Calculated properties

Calculations on ordered K$_{0.5}$Na$_{0.5}$Se (space group P6$_{3}$/mmc, No. 194) with derived from HSE06 under pressure (with r²SCAN+rVV10's cells and pressures) yield a size of the slope of the HSE06 band gap with the logarithm of the volume of 0.15 eV.